Calculated properties

* F interstitial in amorphous In-Ga-Zn-O (In:Ga:Zn = 10:1:1), mean over 3 sites with 3 In around the defect's anion: hybrid DFT (HSE06) (remark: a learned potential made the glass; not checked against measurements; a lower hop is often missed; one hop doesn't show how mobile it is; the sites that gave a value needn't be typical) lowest Em for one F hop, q = -1 1.42 eV